Simulation summary

Calculations on a sulfur atom occupying an oxygen lattice site (SO) in ZnInGaO₄ in R3m, rhombohedral (ordered model, (1 Ga + 3 Zn)-coordinated O site, neutral, 1e20 defects/cm³, averaged over directions) with PBEsol (partly with r2SCAN force constants) + T-matrix and Boltzmann transport (remark: the same calculation in r2SCAN missed its lab check; the real, disordered material conducts heat much less well) yield a phonon thermal conductivity at 200 K of 33.7 W/(m·K), a phonon thermal conductivity at 400 K of 14.6 W/(m·K) and a phonon thermal conductivity at 600 K of 9.32 W/(m·K). Calculations on the gas-phase dissociative ionization e⁻ + InH2(OH) → InH(OH) + H⁺ + 2 e⁻ with CCSD(T)//ωB97X-D3(BJ) (remark: not checked against measurements) yield a reaction threshold energy from thermochemistry at 0 K of 16.55 eV. With r2SCAN+rVV10, we obtain for one triplet O2 molecule in amorphous SiO2 of ordinary density, built by bond switching (at one cell's bottleneck, in a ring of 7 Si and 7 O atoms, centred 2.46 Å from the nearest atom of the undisturbed glass, closest contact O to O 2.52 Å, at the transition state) (remark: the glass is a bond-switching model; the search can miss sites where the gas takes an electron or reacts) a highest harmonic vibrational wavenumber of the guest in the rigid glass of 1620 cm^-1, a harmonic wavenumber ν̃ of the 2nd highest guest mode in a rigid glass matrix of 260 cm^-1, a rigid-host harmonic frequency ω of guest mode 3 (in descending order of frequency) of 230 cm^-1, a 4th highest guest harmonic frequency in the frozen-host approximation of 180 cm^-1 and a 5th highest guest harmonic frequency in the frozen-host approximation of 180 cm^-1. With ωB97M-V//ωB97X-D3(BJ), we obtain for the initial complex formed between Ru(CO)₄ and SiH₂Cl₂ in the gas phase before the oxidative-addition step that yields RuH(SiHCl₂)(CO)₄ (singlet) (remark: not checked against measurements) a H − H(separated reactants) at 298 K of -32.5 kJ mol⁻¹. With harmonic transition-state theory on optB88-vdW//rev-vdW-DF2, we obtain for the elementary step CH₃OH* + * → CH₃O* + H* on Pt(111) (remark: the same calculation in rev-vdW-DF2 missed its lab check on barriers) a log10 of the forward rate coefficient in s⁻¹ at 200 °C of 4.9, a log10 of the forward rate coefficient in s⁻¹ at 300 °C of 6.2, a log10 of the forward rate coefficient in s⁻¹ at 400 °C of 7.0, a log10(k_rev/s⁻¹) at 300 °C, per site at unit coverages of 10.9 and a log10 of the reactive uptake coefficient per gas-surface collision at T = 300 °C of -4.9. Calculations on an isolated pair of neutral Sn and Hf atoms (lowest electronic state found, relative to the separate atoms) with scalar-relativistic LDA (remark: not checked against measurements; lacks spin-orbit coupling, which matters here) yield a V(r = 1.1 Å) of 173.3 eV, a V(r = 1.2 Å) of 113.7 eV, a V(r = 1.3 Å) of 74.73 eV, a V(r = 1.4 Å) of 48.88 eV, a V(r = 1.5 Å) of 31.55 eV and a V(r = 1.6 Å) of 19.88 eV. With r2SCAN, we obtain for an O atom (bonded to 3 Ga and 1 Zn; to 2 Ga and 1 Zn without the defect; 2.65 Å from the defect) at an O vacancy holding one H (charge +1; as H on metal; the missing O was bonded to 2 Ga and 1 Zn; nearest metals Ga at 1.8 Å, Zn at 2.0 Å, Ga at 2.5 Å, Zn at 3.1 Å and Ga at 3.3 Å) in a-Ga-Zn-O (cation ratio Ga:Zn = 2:1) (remark: such values missed their lab check; a learned potential made the glass) a ¹⁷O quadrupole coupling C_Q (eQV_zz/h) of 3.04 MHz and a quadrupolar asymmetry of 0.66. With RPBE + transition-state theory with r2SCAN vibrations, we obtain for the silicon adatom on a (111)-oriented, Si/Zr-terminated surface of CrB-structure ZrSi (ideal cut, lowest-energy termination) (remark: the same calculation in r2SCAN missed its lab check on pure metals' adatoms; the path runs obliquely to this direction) a log₁₀(D∥ / cm² s⁻¹) of the defect at 300 °C, parallel to [11̄0] of -9.7, a log10 [δ_sD_s (cm³/s)] along [11̄0], 100 °C, stoichiometric compound of -26.2, a log10 [δ_sD_s (cm³/s)] along [11̄0], 300 °C, stoichiometric compound of -20.8 and a log10 [δ_sD_s (cm³/s)] along [11̄0], 400 °C, stoichiometric compound of -19.3. Calculations on SiHOH* → OH* + SiH* on Si-terminated tetragonal WSi₂(112) with harmonic transition-state theory on rev-vdW-DF2 (remark: this method missed its lab check on barriers; a lower minimum than the products' lies just after the saddle) yield a log10(k_rev/s⁻¹) at 300 °C, per site at unit coverages of 6.6. Calculations on the arsenic–oxygen complex (AsSi–OC) in 4H-SiC (in its lowest form at each charge) with DD-r2SCAN (remark: not checked against measurements) yield a defect relaxation volume in charge state +1 at EF = E_VBM of 3.9 Å^3, a V_rel (q = +1, EF = CBM) of 4.4 Å^3, a slope of defect formation energy vs. (001) biaxial tensile strain, charge state +1, Fermi level at VBM of -194 meV/%, a dE_f/dε for uniaxial stress ∥ [100] (ε > 0 in tension, q = +1, EF = E_VBM, min. over orientations) of -129 meV/% and a maximum strain derivative of the defect formation energy over orientations, uniaxial tension along [100], charge state +1, Fermi level at the VBM of 27 meV/%. Calculations on a Cl atom (in Cl2Hf; bonded to Hf; one of 2 alike) of reacted HfCl4 (split into Cl2Hf (on Si) and 2 × Cl (on Si)) on bare Si(100) slab with p(2×2) dimer buckling (coverage 0.85 per nm²) with PBEsol ΔSCF on r2SCAN+rVV10 geometries (remark: its lab check passed, but had no case like this; other products may be lower) yield an EB(Cl 2p3/2) (adsorbate-free surface E_vac = 0, calibrated to one experimental line) of 204.09 eV. With B2GP-PLYP-D3(BJ)//ωB97X-D3(BJ), we obtain for gaseous AlCl(OEt) (name: chloro(ethoxo)aluminium) (remark: not checked against measurements) a vertical IP of 8.51 eV, an adiabatic IE of 7.23 eV, an electron affinity (vertical) of 1.36 eV, an adiabatic electron affinity (AEA) of 1.86 eV and an anion VDE of 2.37 eV. Calculations on Sn on Mo's site in free-standing monolayer 2H-MoSe2 with r2SCAN+rVV10 with spin–orbit coupling (remark: such values missed their lab check) yield a charge-state transition level (-/2-) referenced to the VBM of 1.58 eV, a charge-state transition level (-/2-) under the CBM of -0.12 eV and an absolute (-1/-2) transition level (vacuum level = 0) of -3.90 eV. Calculations on ZnCl₂ on hydroxylated wurtzite-phase ZnO(0001) carrying 5.6 μ-OH groups per nm² (coverage 0.92 per nm², intact) with ωB97M-V//r2SCAN+rVV10 (remark: not checked against measurements; the slab has an unscreened polarization field; a bond of the surface opens) yield an E_slab+ads − E_slab − E_ads,free of -2.77 eV. With ωB97M-V//r2SCAN+rVV10, we obtain for the reaction [C4H9O3P]H* + Hf(OtBu)4 → [C4H9O3P]Hf(OtBu)3* + tBuOH (Hf(OtBu)4 = tetrakis(tert-butoxo)hafnium) at a full inhibitor layer of butylphosphonic acid (bound by BuPO3H2 + OH* → PC4H10O3* + H2O; 3.3 per nm²), less one molecule per cell, on a-HfO₂ with a surface OH coverage of 6.7 per nm² (1.19 nm² cell) (remark: not checked against measurements; one patch of a glass that a learned potential made) a ΔE‡ relative to the separated reactants of -0.71 eV. With RPBE//r2SCAN+rVV10, we obtain for the removal of one surface atom as H2O(g) on HBr-adsorbed bixbyite In₂O₃(111) (1.7 HBr/nm², initially bare) (1.78 nm² cell) (remark: not checked against measurements; an upper bound) a ΔE_removal at the most favorable site found, with any ligands drawn from the surface of 1.76 eV.